DFT results

## wurtzite ZnO [P63mc], interstitial Mo
r2SCAN with HSE06 band edges results
remark: a lower state may be missing; the guest may have taken a host atom's site; less sure for a partly filled d or f shell; an unsure finite-size correction; the host's gap may be too narrow
(6+/5+) thermodynamic transition level above the valence band edge: 0.55 eV
(6+/5+) thermodynamic transition level below the conduction band edge: 1.99 eV

## a-SiO₂ (4.1 OH/nm²), reaction O-H* + Ru(cymene)(chd) → O-Ru(chd)(cymene·H)* (Ru(cymene)(chd) = (1,3-cyclohexadiene)(p-cymene)ruthenium) at a full inhibitor layer of (dimethylamino)trimethylsilane (bound by SiMe3(NMe2) + H* → SiC3H9* + C2H7N; 2.8 per nm²), less one molecule per cell,, supercell area 1.45 nm², p_gas = 10 Pa
transition-state theory on rev-vdW-DF2//r2SCAN+rVV10 results
remark: not checked against measurements; one patch of a glass that a learned potential made; the slab has a lower form; with estimated vibrations
log k (base 10, k in s⁻¹) for the surface reaction from the adsorbed state at 250 °C: -9.4

## clean Mo(110), C atom (in C5H15N2Si; bonded to 3 H and N; C-N 1.45 Å; one of 2 alike) of reacted SiMe2(NMe2)2 (split into C5H15N2Si (on Mo) and CH3 (on Mo)), coverage = 0.89/nm2
PBEsol ΔSCF on r2SCAN+rVV10 geometries results
remark: its lab check passed, but had no case like this; other products may be lower
BE(C 1s) relative to the Fermi edge with single-line experimental calibration: 285.41 eV

## wurtzite AlN [No. 186], V_N, spin magnetic moments of 1 and 0 μB in charge states 0 and -1, respectively
HSE06 results
remark: the spin is unsure
configuration coordinate displacement ΔQ for the 0/-1 transition: 1.47 amu^½ Å
largest atomic displacement between the 0 and -1 charge states: 0.11 Å

## amorphous HfO2 with 6.7 OH per nm², reaction O-H* + Hf(NMe2)4 → O-Hf(NMe2)3* + HNMe2 (Hf(NMe2)4 = tetrakis(dimethylamido)hafnium) at a full inhibitor layer of ethanethiol (bound by EtSH + OH* → C2H5S* + H2O; 3.3 per nm²), 1.19 nm² cell
rev-vdW-DF2//r2SCAN+rVV10 results
remark: not checked against measurements; one patch of a glass that a learned potential made
ΔEr for forming the adsorbed products from the non-interacting reactants: -0.53 eV
energy of the separated products relative to the separated reactants: -0.81 eV

## Si-H scission by HF₂⁻ (aq., Si(GeH₃)(SiH₃)₂-H cluster for SiGe), plus 3 explicit H2O, etchant conc. 1 M, proceeding associatively on a path other than the lowest found
ωB97M-V/SMD//B3LYP-D4 results
remark: this method missed its lab check
effective activation Gibbs energy at 25 °C (maximum rise above the lowest preceding minimum, reactants included): 105.8 kJ mol⁻¹

## amorphous In-Ga-Zn oxide (In:Ga:Zn = 2:2:1), O atom (bonded to 3 In and 1 Zn; 3.22 Å from the defect) at interstitial H (charge -1; as H on metal; nearest metals Ga at 1.8 Å, Zn at 1.9 Å, In at 2.0 Å, Ga at 3.3 Å and Zn at 3.7 Å)
r2SCAN results
remark: not checked against measurements; a learned potential made the glass; usually not the lowest form at this charge; without the cell's charged background, about 0.2 eV higher per unit of positive charge; with the core hole its sign may differ
initial-state O 1s binding energy relative to the average for oxygen in the defect-free film: -0.32 eV
initial-state chemical shift of the O 1s XPS binding energy from the same atom's defect-free value: 0.26 eV

## F_O in amorphous In-Ga-Zn-O (In:Ga:Zn = 4:2:3)
r2SCAN results
remark: a learned potential made the glass; not checked against measurements; the sites that gave a value needn't be typical
site-to-site spread (1σ) in the reaction energy of filling V_O from ½F₂ (empty q = +2, filled q = +1, EF at the CBM): 0.29 eV

## protolysis reaction TaF₅(g) + HN(CH₃)₂(g) → Ta(N(CH₃)₂)F₄(g) + HF(g)
r2SCAN-D4//ωB97X-D3(BJ) results
remark: the same calculation in ωB97M-V missed its lab check on transition metals' reaction enthalpies
enthalpy change from reactants to products at 298 K: 55.3 kJ mol⁻¹

## β-N₄Si₃, (V_N–Si_N) defect complex, charge +1, spin 1/2, on the N site with 3 Si at a mean 1.73 Å and the N site with 3 Si at a mean 1.74 Å, about C1 symmetry, nucleus: Si with 1 N at 1.94 Å and 3 Si at 2.17 to 2.22 Å, part of the defect, 3.6 Å from the atom with the most spin
PBEsol on HSE06 geometries results
integrated spin magnetization in the atom's Voronoi volume: 0.011 electrons

## amorphous InGaZnO₄, O atom (bonded to 2 In and 1 Ga; to 2 In and 2 Ga without the defect; 3.30 Å from the defect) at an O vacancy holding one H (charge -1; as H on metal; the missing O was bonded to 1 Ga and 3 Zn; nearest metals Zn at 1.8 Å, Zn at 1.9 Å, Zn at 2.0 Å, Ga at 3.0 Å and In at 3.3 Å)
LAK on r2SCAN geometries results
remark: such values missed their lab check; a learned potential made the glass; it may ionize in a larger cell; metals trap two of the electrons, and in HSE06 such forms are almost never as stable as charge +1
NQCC C_Q for ¹⁷O: 4.12 MHz

## Mo native oxide, modeled as a-MoO₃ with 4.1 OH/nm², full inhibitor layer of pyridine (bound by pyridine → C5H4N* + H*), A = 1.46 nm², θ = 2.0 molecules nm⁻²
r2SCAN+rVV10 results
remark: its electronic state is in doubt; not fully relaxed; one more molecule would fit; one patch of a glass that a learned potential made; sensitive to the site; some protons have moved; this layer may not form
mean surface-adsorbate C-O bond length: 1.28 Å
mean net Bader charge of the largest adsorbed fragment per molecule: 1.38 e
change in surface dipole moment per simulation cell from the uninhibited surface (positive when its positive end faces outward): 2.11 e Å

## substitutional Br on one Si site 6.1 Å below the Si-terminated CoSi₂(111) surface
RPBE on rescaled rev-vdW-DF2 geometries results
remark: the same calculation in rev-vdW-DF2 missed its lab check on pure metals; the thin clean slab is slightly more stable with its upper planes slid
substitution energy ΔE_sub (Br source: HBr gas minus 0.5 H₂, Si sink: solid Si): 3.71 eV

## anatase-type TiO₂ containing 1 oxygen vacancy and 2 Ti-site Nd for every 12 formula units, lowest-energy config. found, stress σ = 0, s.g. P1
r2SCAN+rVV10 results
remark: not checked against measurements; the anatase cell is partly reconstructed
mean bond distance around Ti: 1.909 Å
effective CN of Ti atoms: 5.1
mean bond distance around Nd: 2.394 Å
effective CN of Nd atoms: 6.1

## gas-phase reaction P(NMe2)3 → PH(NMe2)2 + MeN=CH2
PBE0-D3(BJ) results
remark: not checked against measurements
reaction enthalpy change, ΔH_rxn (298 K): 122.1 kJ mol⁻¹
molar reaction entropy Δ_rS_m at 298 K and 1 bar: 181 J/(mol K)

## Re [No. 194], diffusion of interstitial hydrogen, excluding tunneling effects, slowest principal axis of D, parallel to the (001) plane
r2SCAN+rVV10 + harmonic transition-state theory on rescaled r2SCAN geometries and vibrations results
remark: the same calculation in r2SCAN missed its lab check on activation energies
log10 of the diffusion coefficient in m²/s at 100 °C: -17.2
log10 of the diffusion coefficient in m²/s at 400 °C: -12.3
log10 of the diffusion coefficient in m²/s at 800 °C: -10.0
Arrhenius activation energy Ea of diffusion at 400 °C: 0.82 eV
base-10 logarithm of the Arrhenius prefactor for diffusion in m²/s at 400 °C: -6.1

## short-circuited Rh(111)/wurtzite ZnO(0001)/Rh(111) capacitor, thickness = 8 cation planes, misfit strain applied to the fcc Rh electrodes, abrupt interfaces and a single domain assumed
PBEsol on r2SCAN+rVV10 geometries results
remark: the same calculation in r2SCAN+rVV10 missed its lab check; carriers spilled into the film in r2SCAN+rVV10, so barriers and fields reflect a pinned band edge, not the interface; includes any change in the interface's bonding
n-type SBH difference between polarization states (away from minus toward the electrode): -0.65 eV

## AlH2(Me-amd) adsorbed on Ru(0001), Me-amd: N,N'-dimethylacetamidinate
rev-vdW-DF2 results
remark: some starts fell apart, so it may be short-lived
length of the Al–H bond in the adsorbed state: 1.93 Å

## 2×1 reconstruction of the Si₀.₅Ge₀.₅ (100) surface terminated with one hydrogen per dimerized atom, reaction Ge2H6 → GeH3* + GeH3* (opening one of the surface's Si-Ge bonds), 1.22 nm² periodic slab model
HSE06-D3(BJ)//r2SCAN+rVV10 results
remark: not checked against measurements; one random arrangement of the alloy
ΔEr for forming the adsorbed products from the non-interacting reactants: 0.95 eV

## zinc blende InP, Feᵢ
r2SCAN+rVV10 with HSE06 band edges results
remark: a lower state may be missing; less sure for a partly filled d or f shell
(2+/1+) thermodynamic transition level above the valence band edge: 0.55 eV
(2+/1+) thermodynamic transition level below the conduction band edge: 0.86 eV

## F_O in amorphous In-Ga-Zn-O (In:Ga:Zn = 1:3:6), threefold O site in the pristine host, with Ga at 1.82 Å and Zn at 1.87 and 1.94 Å
DD-PBE0 results
remark: a learned potential made the glass; not checked against measurements; one site in one model
(1+/1−) thermodynamic transition level below the conduction band edge: -0.22 eV

## bare Ge(100), with buckled dimers (p(2×2)), Cl atom (in Cl3Si; bonded to Si; one of 3 alike) of reacted SiCl4 (split into Cl3Si (on Ge) and Cl (on Ge)), coverage 0.78 per nm²
r2SCAN ΔSCF on r2SCAN+rVV10 geometries results
remark: its lab check passed, but had no case like this; other products may be lower
Cl 2p3/2 core ionization energy (relative to the vacuum level of the surface with no adsorbate, calibrated using one experimental peak): 204.56 eV

## gaseous GaH2(NMe2), name: (dimethylamido)dihydridogallium
CCSD(T)//ωB97X-D3(BJ) results
remark: not checked against measurements; the ion is at best metastable
electron affinity E(optimized neutral) − E(optimized anion): -0.04 eV
VDE (anion): 0.69 eV

## rock salt AlN with Zn on 12.5% of the cation sites and Zr on 12.5% of the cation sites, stress-free, one quasi-random Al36Zn6Zr6N48 cell
r2SCAN+rVV10 results
average effective coordination number of Al: 5.8
mean bond length around Al: 2.046 Å
average effective coordination number of Zr: 5.8
mean bond length around Zr: 2.156 Å
average effective coordination number of Zn: 5.7
mean bond length around Zn: 2.154 Å

## metathesis reaction IrF₆ + Al(CH₃)₂Cl → IrClF₅ + Al(CH₃)₂F in the gas phase
transition-state theory with Eckart tunneling on PBE0-D3(BJ)//ωB97X-D3(BJ) results
remark: not checked against measurements; in ωB97M-V at 300 °C it's limited by collisions, so only an upper bound; overstated, as the saddle lies below the reactants; the pair may be trapped as a complex; strong spin-orbit coupling is left out
base-10 logarithm of the limiting high-pressure rate constant k∞ in cm³ molecule⁻¹ s⁻¹ at 100 °C: -9.6
base-10 logarithm of the limiting high-pressure rate constant k∞ in cm³ molecule⁻¹ s⁻¹ at 200 °C: -9.5
base-10 logarithm of the limiting high-pressure rate constant k∞ in cm³ molecule⁻¹ s⁻¹ at 300 °C: -9.5
base-10 logarithm of the limiting high-pressure rate constant k∞ in cm³ molecule⁻¹ s⁻¹ at 400 °C: -9.5

## Ti(CH3NCH2)(N(CH3)2)Cl2 adsorbed on Si-terminated C54-TiSi2(111)
r2SCAN+rVV10//rev-vdW-DF2 results
remark: the same calculation in rev-vdW-DF2 missed its lab check
formation energy E_f with respect to solid titanium and gaseous CH₄, NH₃, HCl and H₂: -0.68 eV

## L21 AlCu₂Zr
r2SCAN results
remark: not checked against measurements
Zr s-orbital share of the PDOS at EF: 4 %
Zr p-state weight in the summed PDOS at EF: 1 %
Zr d-orbital share of the PDOS at EF: 53 %
Al s-orbital share of the PDOS at EF: 1 %
Al p-state weight in the summed PDOS at EF: 16 %
Cu s-orbital share of the PDOS at EF: 4 %

## interstitial H near the interface of amorphous HfO2 on amorphous InGa3Zn2O8, 1.2 Å into the amorphous InGa3Zn2O8 from interface 2, bonded to 1 O at charge +1, bonded to 2 Zn at charge -1, Fermi level at the VBM of amorphous InGa3Zn2O8, against H2 molecules
r2SCAN results
remark: one site in one model; not converged with the cell's size; not checked against measurements
ΔEf, charge state -1: 2.79 eV

## alpha-quartz GeO₂ [No. 152], F_O
DD-RSH-CAM results
remark: this method missed its lab check
highest stable defect charge state: 1 e
q_min (lowest stable charge state): -1 e

## the gas-phase dissociation ReF2 → ReF + F
PBE0-D3(BJ)//ωB97X-D3(BJ) results
remark: not checked against measurements; a ground state's spin is unsure
bond dissociation energy D_0: 5.45 eV

## θ-CuAl₂ (2̄ 0 1)/(9̄ 1 2) 45° asymmetric GB
PBEsol + Landauer transport results
remark: the same calculation in r2SCAN missed its lab check on pure metals' clean boundaries
AR: 0.861 fΩ m²
average probability that an electron coming from the (2̄ 0 1) grain is reflected: 45.9 %
average probability that an electron coming from the (9̄ 1 2) grain is reflected: 45.2 %
conductance per area from the Landauer formula: 0.5294 ×10¹⁵ S/m²

## Co⁺ + SiCl₃⁻ ion-pair channel in electron collisions with gas-phase Co(SiCl₃)
r2SCAN-D4//ωB97X-D3(BJ) results
remark: not checked against measurements
thermochemical threshold at 0 K: 7.86 eV